| crystal | space group | theory | enthalpy of mixing ΔH_mix from the P-1 end members InAlSe2 and InGaSe2 [meV/atom] |
|---|---|---|---|
| ordered In0.5Al0.25Ga0.25Se | P1 | r2SCAN0 | 1.339 |